Relaxed structures from a DFT study of Ti substituting for Ni at the Σ5 (310)[001] symmetric tilt grain boundary in fluorite NiSi2

They can include metastable forms and reference structures, such as a clean host or a free molecule. Learned potentials proposed many of the starting structures, and made any amorphous part.

A slab (55 Ni, 112 Si and 1 Ti atoms), relaxed in r2SCAN with the first 26 atoms held:
168
Lattice="5.3861 8.5162 0 -5.3861 8.5162 0 0 0 37.64" pbc="T T F"
Ni -0.23 6.217 18.13
Ni -0.23 14.733 18.13
Si -4.056 10.479 18.212
Si 1.33 10.479 18.212
Si -1.439 10.577 18.234
Si 3.947 10.577 18.234
Si -1.525 4.531 19.101
Si -1.525 13.046 19.101
Si 1.354 4.805 19.171
Ni -2.628 8.946 19.198
Ni 2.758 8.946 19.198
Si 1.354 13.321 19.171
Ni -4.043 7.02 19.839
Si -1.496 6.996 19.829
Ni 1.343 7.019 19.839
Si 3.89 6.996 19.829
Si 0.082 2.97 19.974
Si 0.082 11.487 19.974
Ni -2.606 5.163 21.07
Ni 2.78 5.162 21.07
Si -3.947 8.991 21.174
Si 1.439 8.991 21.174
Si -1.452 9.127 21.224
Si 3.934 9.127 21.224
Ni 0.034 2.175 22.011
Ni 0.034 10.691 22.011
Si 2.578 12.624 6.519
Si 2.569 4.469 6.604
Si -3.832 10.933 7.291
Si 0.736 11.368 7.43
Si -0.896 3.157 7.548
Ti 2.566 9.69 7.89
Si -0.882 13.072 8.01
Ni -0.016 1.062 8.147
Si 0.786 4.914 8.062
Si 1.43 14.02 8.116
Si 3.998 7.841 8.842
Si -4.012 7.856 8.801
Si 1.251 7.856 8.819
Si -1.534 7.994 8.905
Ni -2.767 12.056 9.011
Ni 2.57 12.162 8.998
Ni -0.055 6.272 9.733
Si -1.458 10.299 9.72
Ni -0.165 14.623 9.741
Si -4.129 10.423 9.845
Si 1.059 10.447 9.76
Si 4.029 10.501 9.818
Si 1.245 4.518 10.595
Si -1.45 4.566 10.577
Ni 2.585 8.821 10.624
Si -1.481 12.985 10.643
Si 1.22 12.989 10.636
Ni -2.887 8.701 10.756
Si -1.464 7.038 11.415
Si 1.241 7.092 11.424
Si 3.906 7.065 11.392
Ni -0.097 2.834 11.515
Si -4.227 7.017 11.453
Ni -0.142 11.28 11.52
Ni -2.832 5.368 12.332
Ni 2.566 5.399 12.332
Si -1.5 9.605 12.342
Si 1.234 9.61 12.333
Si 3.905 9.651 12.321
Si -4.184 9.615 12.375
Si -1.484 3.675 13.145
Ni -0.132 7.905 13.141
Si 1.241 3.69 13.169
Si -1.486 12.19 13.154
Si 1.224 12.17 13.16
Ni -0.186 16.433 13.151
Si -1.501 6.248 14.012
Si 1.216 6.248 14.017
Si 3.875 6.25 14.032
Ni -2.815 10.506 14.039
Ni 2.576 10.488 14.031
Si 1.206 14.771 14.005
Ni -0.136 4.537 14.808
Ni -0.131 13.052 14.805
Si -4.194 8.799 14.853
Si -1.459 8.8 14.862
Si 1.203 8.795 14.856
Si 3.908 8.789 14.884
Si -1.458 2.852 15.695
Si 1.212 2.861 15.705
Ni -2.861 7.142 15.711
Ni 2.516 7.132 15.733
Si -1.458 11.371 15.707
Si 1.216 11.374 15.698
Ni -0.098 1.147 16.542
Si -1.503 5.413 16.483
Si 1.179 5.405 16.526
Ni -0.094 9.664 16.54
Si -1.5 13.921 16.488
Si 1.185 13.925 16.52
Ni -2.832 12.255 17.338
Ni 2.557 12.256 17.331
Si -1.476 7.995 17.387
Si 3.91 7.995 17.392
Si -4.133 7.939 17.599
Si 1.249 7.939 17.604
Si -4.004 6.657 22.082
Si 1.383 6.657 22.083
Si -1.302 6.675 22.176
Si 4.083 6.676 22.176
Si -1.335 3.992 22.71
Si 1.429 3.997 22.709
Si -1.335 12.508 22.71
Si 1.429 12.513 22.71
Ni -2.646 8.306 23.074
Ni 2.74 8.307 23.074
Ni 0.05 5.703 23.704
Si -4.003 10.02 23.745
Si 1.383 10.021 23.746
Ni 0.05 14.219 23.704
Si -1.296 10.024 23.768
Si 4.09 10.025 23.768
Si -4.014 7.399 24.641
Si 1.372 7.4 24.64
Ni -2.652 11.719 24.56
Ni 2.735 11.719 24.56
Si -1.279 7.413 24.668
Si 4.108 7.413 24.668
Ni 0.054 0.623 25.442
Si 1.382 4.849 25.397
Si -1.29 4.852 25.392
Ni 0.053 9.139 25.442
Si -1.29 13.368 25.392
Si 1.382 13.366 25.398
Si -1.314 2.313 26.279
Si 1.407 2.314 26.279
Ni -2.649 6.516 26.29
Ni 2.737 6.516 26.289
Si -1.314 10.83 26.279
Si 1.407 10.83 26.279
Ni 0.044 3.988 27.086
Si -3.963 8.264 27.103
Si -1.329 8.265 27.103
Si 1.423 8.264 27.102
Si 4.057 8.265 27.103
Ni 0.044 12.504 27.086
Ni -2.643 9.94 27.924
Ni 2.743 9.941 27.924
Si -1.293 5.668 27.983
Si 1.383 5.668 27.982
Si -1.294 14.185 27.982
Si 1.383 14.184 27.982
Ni 0.045 7.409 28.638
Ni 0.044 15.925 28.638
Si -1.334 3.155 28.884
Si 1.425 3.152 28.878
Si -1.334 11.67 28.884
Si 1.426 11.668 28.878
Ni -2.649 4.889 29.619
Ni 2.737 4.889 29.618
Si -3.997 9.031 29.714
Si -1.296 9.033 29.721
Si 1.389 9.032 29.714
Si 4.09 9.034 29.72
Ni 0.048 2.18 30.316
Ni 0.048 10.697 30.316
Si -1.156 6.486 30.467
Si 1.248 6.485 30.468
Si -1.158 15.003 30.468
Si 1.245 15 30.469
Ni -2.649 7.994 31.139
Ni 2.737 7.997 31.139

A slab (56 Ni and 112 Si atoms), relaxed in r2SCAN with the first 26 atoms held:
168
Lattice="5.3861 8.5162 0 -5.3861 8.5162 0 0 0 37.64" pbc="T T F"
Ni -0.23 6.217 18.13
Ni -0.23 14.733 18.13
Si -4.056 10.479 18.212
Si 1.33 10.479 18.212
Si -1.439 10.577 18.234
Si 3.947 10.577 18.234
Si -1.525 4.531 19.101
Si -1.525 13.046 19.101
Si 1.354 4.805 19.171
Ni -2.628 8.946 19.198
Ni 2.758 8.946 19.198
Si 1.354 13.321 19.171
Ni -4.043 7.02 19.839
Si -1.496 6.996 19.829
Ni 1.343 7.019 19.839
Si 3.89 6.996 19.829
Si 0.082 2.97 19.974
Si 0.082 11.487 19.974
Ni -2.606 5.163 21.07
Ni 2.78 5.162 21.07
Si -3.947 8.991 21.174
Si 1.439 8.991 21.174
Si -1.452 9.127 21.224
Si 3.934 9.127 21.224
Ni 0.034 2.175 22.011
Ni 0.034 10.691 22.011
Si 2.563 4.254 6.491
Si 2.564 12.798 6.525
Si 1.136 11.022 7.182
Si 1.329 2.401 7.262
Si -0.962 3.209 7.603
Si -0.804 12.29 7.67
Si 0.884 4.887 8.026
Si 1.092 13.749 8.107
Ni -0.152 1.02 8.185
Ni 2.463 9.597 8.318
Si 1.516 7.656 8.848
Si -4.069 7.849 8.858
Si 3.906 7.773 8.872
Si -1.592 7.909 8.903
Ni -2.723 11.972 8.945
Ni 2.559 12.091 8.996
Si -1.383 10.244 9.641
Ni -0.044 6.246 9.675
Si -4.148 10.378 9.809
Si 1.077 10.44 9.809
Si 3.986 10.454 9.854
Ni -0.069 14.735 9.851
Si -1.447 4.538 10.539
Si 1.278 4.483 10.549
Si -1.466 13.027 10.581
Si 1.22 12.98 10.619
Ni 2.568 8.795 10.746
Ni -2.851 8.737 10.772
Si -1.449 7.035 11.381
Si 1.209 7.071 11.423
Si 3.92 7.075 11.44
Ni -0.075 2.837 11.511
Si -4.179 7.056 11.506
Ni -0.152 11.303 11.535
Ni -2.804 5.359 12.319
Ni 2.552 5.394 12.315
Si 3.927 9.656 12.343
Si -4.172 9.624 12.375
Si -1.488 9.626 12.355
Si 1.203 9.617 12.359
Si -1.467 3.671 13.137
Si -1.505 12.196 13.134
Si 1.246 3.685 13.171
Ni -0.156 7.898 13.154
Si 1.235 12.178 13.15
Ni -0.159 16.45 13.196
Si -1.5 6.236 14.021
Si 1.21 6.244 14.003
Si 3.874 6.252 14.017
Ni 2.578 10.498 14.04
Si 1.221 14.764 14
Ni -2.817 10.502 14.058
Ni -0.131 4.53 14.816
Si 1.202 8.793 14.848
Ni -0.134 13.055 14.791
Si -4.183 8.802 14.88
Si -1.468 8.794 14.867
Si 3.909 8.796 14.895
Si -1.457 2.851 15.7
Si 1.21 2.858 15.709
Ni -2.863 7.132 15.721
Ni 2.514 7.128 15.725
Si -1.452 11.375 15.702
Si 1.213 11.38 15.696
Si -1.5 5.409 16.485
Si 1.181 5.404 16.525
Ni -0.092 9.664 16.537
Si -1.499 13.922 16.482
Si 1.181 13.92 16.518
Ni -0.099 1.15 16.556
Ni -2.828 12.255 17.335
Ni 2.554 12.256 17.332
Si -1.473 7.994 17.387
Si 3.908 7.991 17.39
Si -4.135 7.937 17.599
Si 1.249 7.938 17.601
Si -4.003 6.657 22.082
Si 1.383 6.657 22.082
Si -1.302 6.675 22.176
Si 4.083 6.675 22.176
Si -1.335 3.992 22.71
Si 1.429 3.997 22.71
Si -1.336 12.508 22.71
Si 1.429 12.513 22.709
Ni -2.646 8.307 23.074
Ni 2.74 8.307 23.074
Ni 0.05 5.703 23.704
Si -4.003 10.021 23.746
Si 1.383 10.021 23.746
Ni 0.049 14.219 23.704
Si -1.296 10.025 23.768
Si 4.09 10.025 23.768
Si -4.014 7.399 24.64
Si 1.372 7.4 24.64
Ni -2.652 11.719 24.56
Ni 2.735 11.719 24.56
Si -1.279 7.413 24.668
Si 4.107 7.413 24.668
Ni 0.054 0.623 25.442
Si 1.382 4.85 25.397
Si -1.29 4.851 25.392
Ni 0.053 9.139 25.442
Si -1.29 13.368 25.392
Si 1.382 13.366 25.397
Si -1.314 2.313 26.279
Si 1.407 2.314 26.279
Ni -2.649 6.516 26.289
Ni 2.737 6.516 26.289
Si -1.314 10.83 26.279
Si 1.407 10.83 26.279
Ni 0.044 3.988 27.086
Si -3.963 8.264 27.103
Si -1.329 8.265 27.103
Si 1.423 8.264 27.102
Si 4.057 8.265 27.103
Ni 0.044 12.504 27.086
Ni -2.643 9.94 27.924
Ni 2.743 9.94 27.924
Si -1.293 5.668 27.982
Si 1.383 5.668 27.982
Si -1.293 14.185 27.982
Si 1.383 14.184 27.982
Ni 0.044 7.409 28.637
Ni 0.044 15.925 28.637
Si -1.334 3.154 28.884
Si 1.425 3.152 28.878
Si -1.334 11.67 28.884
Si 1.426 11.668 28.878
Ni -2.649 4.889 29.618
Ni 2.737 4.889 29.618
Si -3.997 9.031 29.714
Si -1.296 9.033 29.72
Si 1.389 9.032 29.714
Si 4.09 9.033 29.72
Ni 0.048 2.18 30.315
Ni 0.048 10.697 30.316
Si -1.157 6.486 30.467
Si 1.247 6.484 30.468
Si -1.157 15.003 30.467
Si 1.246 15 30.468
Ni -2.649 7.995 31.139
Ni 2.737 7.996 31.139

A slab (55 Ni, 112 Si and 1 Ti atoms), relaxed in r2SCAN with the first 26 atoms held:
168
Lattice="5.3861 8.5162 0 -5.3861 8.5162 0 0 0 37.64" pbc="T T F"
Ni -0.23 6.217 18.13
Ni -0.23 14.733 18.13
Si -4.056 10.479 18.212
Si 1.33 10.479 18.212
Si -1.439 10.577 18.234
Si 3.947 10.577 18.234
Si -1.525 4.531 19.101
Si -1.525 13.046 19.101
Si 1.354 4.805 19.171
Ni -2.628 8.946 19.198
Ni 2.758 8.946 19.198
Si 1.354 13.321 19.171
Ni -4.043 7.02 19.839
Si -1.496 6.996 19.829
Ni 1.343 7.019 19.839
Si 3.89 6.996 19.829
Si 0.082 2.97 19.974
Si 0.082 11.487 19.974
Ni -2.606 5.163 21.07
Ni 2.78 5.162 21.07
Si -3.947 8.991 21.174
Si 1.439 8.991 21.174
Si -1.452 9.127 21.224
Si 3.934 9.127 21.224
Ni 0.034 2.175 22.011
Ni 0.034 10.691 22.011
Si 2.549 12.694 6.534
Si 2.53 4.476 6.635
Si 1.428 2.456 7.295
Si 0.748 11.477 7.478
Si -0.948 3.189 7.634
Si 0.745 4.914 8.077
Si -0.944 13.117 8.06
Ni -0.061 1.053 8.188
Si 1.447 13.973 8.184
Si -4.032 7.89 8.851
Si 3.828 7.935 8.88
Si -1.583 7.953 8.938
Si 1.407 7.951 8.945
Ni -2.799 12.023 9.016
Ni 2.564 12.129 9.044
Si 1.129 10.302 9.577
Ni -0.059 6.313 9.729
Si -1.483 10.259 9.696
Ni -0.171 14.702 9.694
Si 3.947 10.432 9.793
Si -4.158 10.407 9.864
Si 1.223 4.526 10.58
Si -1.452 4.573 10.582
Si -1.457 12.988 10.595
Si 1.199 13.008 10.637
Ni -2.91 8.701 10.796
Ni 2.617 8.833 10.791
Si -1.467 7.042 11.419
Si 1.236 7.099 11.436
Si 3.936 7.071 11.406
Ni -0.124 11.236 11.433
Ni -0.106 2.844 11.52
Si -4.245 7.012 11.46
Ni -2.841 5.372 12.342
Ni 2.587 5.391 12.299
Si -1.493 9.605 12.331
Si -4.196 9.627 12.389
Si 1.225 9.621 12.379
Si 3.929 9.679 12.383
Si -1.491 3.681 13.149
Si 1.221 12.147 13.126
Si -1.475 12.161 13.106
Si 1.25 3.694 13.156
Ni -0.144 7.901 13.163
Ni -0.169 16.434 13.185
Si -1.511 6.247 14.02
Si 1.225 6.243 13.999
Si 3.877 6.247 14.022
Ni -2.808 10.505 14.043
Si 1.214 14.772 14.019
Ni 2.572 10.507 14.077
Ni -0.128 4.541 14.804
Ni -0.136 13.039 14.776
Si -4.182 8.798 14.866
Si -1.465 8.796 14.87
Si 1.203 8.796 14.861
Si 3.905 8.793 14.891
Si -1.452 2.864 15.707
Si 1.213 2.863 15.698
Ni -2.861 7.139 15.734
Ni 2.516 7.128 15.73
Si -1.455 11.369 15.703
Si 1.208 11.382 15.711
Ni -0.095 1.151 16.544
Si -1.498 5.411 16.484
Si 1.181 5.406 16.524
Ni -0.096 9.663 16.546
Si -1.499 13.917 16.477
Si 1.181 13.92 16.512
Ni -2.831 12.254 17.336
Ni 2.555 12.263 17.339
Si -1.474 7.994 17.392
Si 3.911 7.995 17.389
Si -4.134 7.941 17.604
Si 1.248 7.937 17.6
Si -4.004 6.653 22.087
Si 1.387 6.658 22.079
Si -1.304 6.677 22.174
Si 4.089 6.665 22.179
Si -1.338 3.994 22.707
Si 1.436 4 22.711
Si -1.334 12.504 22.698
Si 1.431 12.508 22.698
Ni -2.649 8.31 23.072
Ni 2.749 8.306 23.07
Ni 0.052 5.714 23.706
Si 1.385 10.02 23.733
Ni 0.053 14.203 23.719
Si -4.004 10.014 23.757
Si -1.292 10.026 23.759
Si 4.096 10.014 23.781
Si -4.014 7.398 24.635
Si 1.379 7.41 24.632
Ni -2.636 11.723 24.56
Ni 2.726 11.72 24.558
Si -1.278 7.423 24.66
Si 4.115 7.413 24.661
Si -1.296 4.855 25.378
Si 1.394 4.855 25.384
Ni 0.059 9.146 25.436
Si -1.277 13.361 25.415
Si 1.378 13.359 25.42
Ni 0.057 0.594 25.474
Si -1.298 2.314 26.255
Si 1.4 2.313 26.257
Ni -2.652 6.53 26.283
Ni 2.749 6.531 26.282
Si -1.313 10.828 26.282
Si 1.417 10.828 26.283
Ni 0.046 3.994 27.054
Si -1.334 8.277 27.084
Si 1.441 8.279 27.083
Si -4.007 8.228 27.166
Si 4.112 8.226 27.168
Ni 0.049 12.504 27.156
Ni -2.689 9.921 27.912
Ni 2.799 9.923 27.915
Si -1.263 5.687 27.959
Si 1.363 5.684 27.956
Si -1.358 14.216 27.954
Si 1.459 14.213 27.956
Ni 0.052 7.422 28.607
Ni 0.051 15.841 28.801
Si -1.274 3.172 28.864
Si 1.378 3.169 28.856
Si -1.496 11.61 28.879
Si 1.601 11.612 28.875
Ni -2.564 4.925 29.61
Ni 2.665 4.922 29.604
Si -1.254 9.067 29.659
Si 1.363 9.063 29.651
Si -3.985 9.059 29.759
Si 4.091 9.063 29.769
Ti 0.051 13.293 29.938
Ni 0.056 10.767 30.218
Ni 0.056 2.204 30.334
Si -1.161 6.576 30.481
Si 1.263 6.575 30.487
Si -3.902 6.594 30.7
Si 3.997 6.589 30.692
Ni -2.541 8.202 31.204
Ni 2.642 8.201 31.206

A slab (55 Ni, 112 Si and 1 Ti atoms), relaxed in r2SCAN with the first 26 atoms held:
168
Lattice="5.3861 8.5162 0 -5.3861 8.5162 0 0 0 37.64" pbc="T T F"
Ni -0.23 6.217 18.13
Ni -0.23 14.733 18.13
Si -4.056 10.479 18.212
Si 1.33 10.479 18.212
Si -1.439 10.577 18.234
Si 3.947 10.577 18.234
Si -1.525 4.531 19.101
Si -1.525 13.046 19.101
Si 1.354 4.805 19.171
Ni -2.628 8.946 19.198
Ni 2.758 8.946 19.198
Si 1.354 13.321 19.171
Ni -4.043 7.02 19.839
Si -1.496 6.996 19.829
Ni 1.343 7.019 19.839
Si 3.89 6.996 19.829
Si 0.082 2.97 19.974
Si 0.082 11.487 19.974
Ni -2.606 5.163 21.07
Ni 2.78 5.162 21.07
Si -3.947 8.991 21.174
Si 1.439 8.991 21.174
Si -1.452 9.127 21.224
Si 3.934 9.127 21.224
Ni 0.034 2.175 22.011
Ni 0.034 10.691 22.011
Si 2.555 4.21 6.507
Si 2.555 12.728 6.506
Si 1.259 2.433 7.276
Si 1.259 10.95 7.276
Si -0.975 3.222 7.65
Si -0.974 11.74 7.651
Si 0.85 4.915 8.059
Si 0.853 13.435 8.06
Ni -0.114 0.997 8.22
Ni -0.114 9.514 8.22
Si -4.033 7.88 8.91
Si -1.597 7.873 8.907
Si 1.353 7.88 8.91
Si 3.788 7.873 8.907
Ni -2.833 12.04 9.003
Ni 2.554 12.04 9.003
Ni -0.075 6.221 9.738
Ni -0.075 14.737 9.738
Si -4.156 10.376 9.833
Si -1.477 10.367 9.804
Si 1.23 10.376 9.834
Si 3.909 10.367 9.804
Si -1.466 4.526 10.548
Si -1.467 13.043 10.548
Si 1.225 4.484 10.594
Si 1.225 13.001 10.594
Ni -2.823 8.77 10.79
Ni 2.563 8.77 10.791
Si -1.448 7.045 11.399
Si 3.938 7.045 11.4
Si -4.187 7.052 11.44
Si 1.199 7.052 11.44
Ni -0.121 2.788 11.504
Ni -0.121 11.304 11.504
Ni -2.819 5.38 12.317
Ni 2.567 5.38 12.316
Si -4.18 9.619 12.386
Si -1.467 9.635 12.373
Si 1.206 9.619 12.386
Si 3.92 9.635 12.373
Si -1.483 3.673 13.128
Si 1.235 3.67 13.149
Si -1.483 12.189 13.128
Si 1.234 12.187 13.149
Ni -0.151 7.905 13.172
Ni -0.151 16.421 13.173
Si -1.508 6.244 14.02
Si 1.222 6.243 14.003
Si 3.878 6.244 14.02
Si 1.222 14.759 14.003
Ni -2.815 10.508 14.057
Ni 2.571 10.508 14.057
Ni -0.132 4.535 14.8
Ni -0.133 13.051 14.799
Si -4.182 8.796 14.866
Si -1.473 8.794 14.881
Si 1.204 8.797 14.865
Si 3.913 8.794 14.88
Si -1.454 2.859 15.702
Si 1.209 2.864 15.706
Ni -2.866 7.133 15.729
Ni 2.521 7.133 15.729
Si -1.454 11.375 15.702
Si 1.209 11.38 15.706
Ni -0.098 1.148 16.544
Si -1.5 5.408 16.483
Si 1.182 5.405 16.519
Ni -0.097 9.664 16.544
Si -1.5 13.925 16.482
Si 1.181 13.921 16.519
Ni -2.83 12.258 17.337
Ni 2.556 12.257 17.336
Si -1.475 7.994 17.391
Si 3.911 7.994 17.391
Si -4.136 7.939 17.6
Si 1.249 7.939 17.601
Si -3.996 6.662 22.083
Si 1.385 6.657 22.082
Si -1.306 6.678 22.176
Si 4.081 6.674 22.176
Si -1.334 3.988 22.716
Si 1.43 3.997 22.703
Si -1.334 12.508 22.702
Si 1.431 12.507 22.718
Ni -2.643 8.316 23.074
Ni 2.742 8.306 23.074
Ni 0.05 5.705 23.702
Si -4.006 10.024 23.748
Si 1.385 10.02 23.738
Ni 0.054 14.221 23.701
Si -1.288 10.026 23.773
Si 4.089 10.024 23.763
Si -4.019 7.413 24.634
Si 1.372 7.406 24.641
Ni -2.649 11.721 24.558
Ni 2.736 11.7 24.593
Si -1.268 7.428 24.661
Si 4.111 7.418 24.667
Ni 0.044 0.629 25.445
Si -1.295 4.862 25.38
Si 1.394 4.859 25.385
Ni 0.07 9.146 25.445
Si -1.297 13.377 25.379
Si 1.392 13.378 25.385
Si -1.316 2.295 26.312
Si 1.413 2.318 26.281
Ni -2.645 6.542 26.275
Ni 2.74 6.525 26.285
Si -1.313 10.834 26.28
Si 1.416 10.812 26.314
Ni 0.059 4.01 27.069
Si -3.973 8.277 27.108
Si -1.309 8.275 27.11
Si 1.43 8.271 27.12
Si 4.056 8.272 27.119
Ni 0.033 12.527 27.07
Ni -2.638 9.94 27.915
Si -1.297 5.699 27.953
Si 1.393 5.664 27.978
Si -1.299 14.182 27.979
Si 1.393 14.215 27.952
Ni 2.747 9.933 28.053
Ni 0.053 7.398 28.647
Ni 0.044 15.915 28.645
Si -1.252 3.246 28.771
Si 1.348 11.759 28.771
Si 1.424 3.101 28.938
Si -1.324 11.621 28.944
Ni -2.647 4.866 29.606
Ni 2.739 4.872 29.621
Si -3.945 8.998 29.718
Si -1.34 8.998 29.728
Si 1.491 8.712 30.009
Si 3.988 8.71 30.015
Ni -0.129 2.002 30.179
Ni 0.227 10.521 30.185
Si -1.14 6.419 30.454
Si 1.251 6.385 30.503
Si -1.156 14.898 30.5
Si 1.234 14.936 30.455
Ti 2.742 10.893 30.682
Ni -2.646 7.886 31.144

A slab (55 Ni, 112 Si and 1 Ti atoms), relaxed in r2SCAN with the first 26 atoms held:
168
Lattice="5.3861 8.5162 0 -5.3861 8.5162 0 0 0 37.64" pbc="T T F"
Ni -0.23 6.217 18.13
Ni -0.23 14.733 18.13
Si -4.056 10.479 18.212
Si 1.33 10.479 18.212
Si -1.439 10.577 18.234
Si 3.947 10.577 18.234
Si -1.525 4.531 19.101
Si -1.525 13.046 19.101
Si 1.354 4.805 19.171
Ni -2.628 8.946 19.198
Ni 2.758 8.946 19.198
Si 1.354 13.321 19.171
Ni -4.043 7.02 19.839
Si -1.496 6.996 19.829
Ni 1.343 7.019 19.839
Si 3.89 6.996 19.829
Si 0.082 2.97 19.974
Si 0.082 11.487 19.974
Ni -2.606 5.163 21.07
Ni 2.78 5.162 21.07
Si -3.947 8.991 21.174
Si 1.439 8.991 21.174
Si -1.452 9.127 21.224
Si 3.934 9.127 21.224
Ni 0.034 2.175 22.011
Ni 0.034 10.691 22.011
Si 2.555 4.211 6.508
Si 2.555 12.727 6.507
Si 1.26 2.434 7.277
Si 1.26 10.949 7.276
Si -0.974 3.223 7.651
Si -0.974 11.739 7.651
Si 0.851 4.916 8.06
Si 0.851 13.432 8.06
Ni -0.114 0.997 8.221
Ni -0.114 9.513 8.221
Si -4.032 7.881 8.911
Si -1.598 7.873 8.908
Si 1.353 7.88 8.911
Si 3.788 7.873 8.908
Ni -2.832 12.04 9.004
Ni 2.553 12.04 9.004
Ni -0.075 6.221 9.739
Ni -0.074 14.737 9.738
Si -4.156 10.376 9.834
Si -1.477 10.368 9.805
Si 1.23 10.376 9.834
Si 3.909 10.367 9.805
Si -1.466 4.526 10.548
Si -1.466 13.043 10.548
Si 1.225 4.484 10.595
Si 1.225 13.001 10.595
Ni -2.823 8.77 10.791
Ni 2.563 8.77 10.791
Si -1.448 7.045 11.4
Si 3.938 7.045 11.4
Si -4.187 7.052 11.441
Si 1.199 7.052 11.441
Ni -0.121 2.788 11.505
Ni -0.121 11.305 11.505
Ni -2.819 5.381 12.317
Ni 2.567 5.38 12.317
Si -4.18 9.619 12.386
Si -1.466 9.635 12.374
Si 1.206 9.619 12.386
Si 3.919 9.635 12.374
Si -1.483 3.673 13.128
Si 1.235 3.671 13.149
Si -1.483 12.19 13.129
Si 1.235 12.187 13.149
Ni -0.15 7.905 13.173
Ni -0.15 16.421 13.173
Si -1.508 6.244 14.02
Si 1.222 6.243 14.003
Si 3.878 6.244 14.02
Si 1.222 14.759 14.003
Ni -2.815 10.508 14.057
Ni 2.571 10.508 14.057
Ni -0.132 4.535 14.8
Ni -0.132 13.051 14.8
Si -4.182 8.797 14.866
Si -1.473 8.794 14.881
Si 1.205 8.797 14.866
Si 3.913 8.794 14.88
Si -1.454 2.859 15.702
Si 1.209 2.864 15.706
Ni -2.866 7.134 15.729
Ni 2.52 7.133 15.729
Si -1.453 11.375 15.702
Si 1.209 11.38 15.707
Ni -0.098 1.148 16.544
Si -1.5 5.408 16.482
Si 1.182 5.405 16.519
Ni -0.097 9.664 16.544
Si -1.5 13.925 16.483
Si 1.182 13.922 16.519
Ni -2.83 12.257 17.336
Ni 2.556 12.258 17.337
Si -1.475 7.994 17.391
Si 3.911 7.994 17.391
Si -4.137 7.939 17.601
Si 1.25 7.939 17.601
Si -3.999 6.659 22.081
Si 1.387 6.659 22.085
Si -1.299 6.67 22.177
Si 4.074 6.68 22.177
Si -1.335 3.994 22.705
Si 1.433 3.994 22.709
Si -1.334 12.505 22.706
Si 1.43 12.513 22.704
Ni -2.636 8.308 23.071
Ni 2.736 8.316 23.08
Ni 0.058 5.7 23.712
Si -3.997 10.02 23.734
Ni 0.048 14.221 23.695
Si -1.288 10.023 23.766
Si 1.376 10.027 23.755
Si 4.092 10.03 23.77
Si -4.013 7.404 24.627
Si 1.363 7.415 24.645
Ni -2.646 11.707 24.564
Ni 2.732 11.73 24.567
Si -1.266 7.426 24.662
Si 4.116 7.421 24.662
Ni 0.07 0.623 25.437
Si 1.396 4.848 25.397
Si -1.291 4.862 25.394
Si -1.294 13.374 25.375
Si 1.385 13.385 25.389
Ni 0.044 9.158 25.476
Si -1.303 2.319 26.264
Si 1.414 2.312 26.285
Ni -2.644 6.543 26.275
Ni 2.741 6.526 26.28
Si -1.337 10.835 26.306
Si 1.425 10.839 26.297
Ni 0.052 3.985 27.085
Si -3.962 8.276 27.113
Si -1.355 8.295 27.121
Si 1.442 8.274 27.11
Si 4.076 8.253 27.099
Ni 0.045 12.531 27.081
Ni 2.794 9.936 27.928
Si -1.295 5.667 27.95
Si 1.39 5.673 27.97
Ni -2.692 9.985 28.042
Si -1.334 14.199 27.995
Si 1.416 14.182 27.972
Ni 0.047 7.391 28.619
Ni 0.055 15.892 28.64
Si -1.247 11.764 28.805
Si 1.45 11.642 28.875
Si -1.271 3.088 28.961
Si 1.198 3.176 28.958
Ni -2.608 4.833 29.581
Ni 2.674 4.839 29.661
Si -1.218 8.918 29.688
Si 1.417 9.018 29.711
Si 4.12 9.068 29.742
Si -4.216 9.066 29.78
Ni -0.002 10.667 30.262
Si -1.219 6.447 30.485
Si 1.177 6.454 30.476
Si -1.101 14.902 30.474
Si 1.293 14.924 30.47
Ti -2.585 10.827 30.687
Ni 2.77 7.892 31.056
Ni -2.709 8.088 31.061
